Calculated properties

## Mg3CdTe4 (space group P-4m2), Sb substituting for Te (next to 2 Cd and 2 Mg), 1 in 16
DFT-r2SCAN results
a-axis length: 4.556 angstrom
cell length c: 13.16 angstrom
⟨dNN⟩ (dopant site, 4-fold coordination): 2.807 angstrom
atomic volume change ΔΩ/Ω0: -0.015 %

## CdZn2S3 (space group Cc)
DFT-r2SCAN results
a-axis length: 6.785 angstrom
cell parameter along the b axis: 11.81 angstrom
cell length c: 6.759 angstrom
ρ: 4.403 g/cm³
mean nearest-neighbor separation: 2.364 angstrom
lattice parameter β (conventional cell): 109.0 deg

## Ga2NiCo2IrMn2 (space group #115)
DFT-PBEsol results
a-axis length: 4.095 angstrom
cell length c: 5.738 angstrom

## In5CoEr (space group #123)
DFT-PBEsol results
a-axis length: 4.502 angstrom
cell length c: 7.382 angstrom